1. Ti2MoSi (space group P4/mmm): r²SCAN bulk modulus 176 GPa
2. Sc6Ge2SiS3 (space group C2/m): HSE computed band gap 0.0 eV
3. TiRhP (space group P-62m): r²SCAN interband ε2 (0.5 eV) 58, interband ε2 (0.75 eV) 51, interband ε2 (1 eV) 34, interband ε2 (1.25 eV) 29, interband ε2 (1.5 eV) 34, interband ε2 (2 eV) 17
4. Sc2Fe9Al8 (space group R-3m): r²SCAN mean Bader charge (Sc) 1.52 e, mean Bader charge (Fe) -1.33 e, mean Bader charge (Al) 1.12 e